Computed values

Compound & Space group & Case & Method & Density of electronic states g(E) within roughly 0.4 eV on either side of the Fermi level [states/eV per atom] \\
\hline
HfNiSi$_{2}$ & P4/nmm & Ag substituting for Ni, 1 in 8 & GGA-PBEsol & 0.581 \\